DFT results

formula; space group; functional; result
Sr2Pd4InGe3; P-4m2; DFT (r2SCAN); "quadrupole coupling size (In) 126 MHz; highest NQR line (In) 21.0 MHz"
CoB2O4; C2/c; r2SCAN+U; "gap slope with pressure -17.2 meV/GPa; calculated gap slope with log volume 3.26 eV; calculated least direct gap slope with log volume 3.28 eV; log moment slope with log volume 0.01; hydrostatic bulk modulus 190 GPa"
CoBiAs; P21/c; DFT (r2SCAN); resistivity times mean free path along worst axis 241 ×10⁻¹⁶ Ω m²
AgCuInF6; C2/c; DFT (r2SCAN); "hole mass (at 12° from [10−1]) 3.6 m_e; hole mass (along b) 5.2 m_e; hole mass (at 19° from [101]) 23 m_e"
Cs4Zr6BBr17; P-421m; r2SCAN+rVV10; volume 32.4 Å³/atom
K3AcNp2Te6; C2/m; r2SCAN+rVV10; site moments (Np) 3.87 μB
SrRhPt2Ga4; R-3m; DFT (r2SCAN); "wavelength (dip in reflectance) 410 nm; reflectance (dip in reflectance) 33 %"
KCrBr2F; P4/mmm; r2SCAN+U+rVV10; volume 23.2 Å³/atom